Computed values

We ran r2SCAN+rVV10 shifted to the HSE06 gap on Y2S3 (space group R-3c) and found that its onset of direct absorption at 1 per μm is 3.70 eV, its theoretical onset above band gap is 0.26 eV, its onset of direct absorption at 10 per μm is 3.83 eV, its direct absorption at 589 nm is 0.00 per μm and its efficiency of an ideal solar cell 0.5 μm thick by direct absorption is 0.5 %.